Computed values

hexagonal La6NiIn2 (space group P-62m, hexagonal) was studied in r²SCAN, where its magnetisation equals 0.036 T and its spin polarisation at Fermi level equals 4 %.